Calculated properties

formula; space group; system; theory; theoretical lowest direct bandgap [eV]
MgIn2O4; Fd-3m, cubic; cell parameters taken from CdIn2O4; M05; 4.103